DFT results

Calculations on trigonal BiF6HgLi (P3) with GGA-PBEsol yield an elastic stiffness c13 of 58.21 GPa, an elastic stiffness c33 of 125.4 GPa, an elastic stiffness c44 of 34.97 GPa, a Poisson's ratio (Voigt–Reuss–Hill average) of 0.331, a longitudinal sound velocity vl (polycrystalline) of 3.666 km s⁻¹ and a S-wave velocity of the polycrystalline material of 1.842 km s⁻¹. With DFT-LDA, we obtain for trigonal KS2Sc (P-3m1) an elastic stiffness c13 of 29.24 GPa, an elastic stiffness c33 of 123.2 GPa, an elastic stiffness c44 of 30.72 GPa, a Poisson's ratio (Voigt–Reuss–Hill average) of 0.255, a longitudinal sound velocity vl (polycrystalline) of 6.117 km s⁻¹ and a S-wave velocity of the polycrystalline material of 3.507 km s⁻¹. With LDA+U, we obtain for tetragonal Al2AsCuTe2 (I-4m2) an elastic stiffness c13 of 51.15 GPa, an elastic stiffness c33 of 91.16 GPa, an elastic stiffness c44 of 38.31 GPa, a Poisson's ratio (Voigt–Reuss–Hill average) of 0.301, a longitudinal sound velocity vl (polycrystalline) of 4.585 km s⁻¹ and a S-wave velocity of the polycrystalline material of 2.445 km s⁻¹. Calculations on tetragonal InRhSc4 (P4/mmm) with GGA-PBEsol yield an elastic stiffness c13 of 71.61 GPa, an elastic stiffness c33 of 72.51 GPa, an elastic stiffness c44 of 55.19 GPa, a largest local spin magnetic moment μ_spin of 0.379 μ_B, a Poisson's ratio (Voigt–Reuss–Hill average) of 0.344 and a longitudinal sound velocity vl (polycrystalline) of 4.553 km s⁻¹.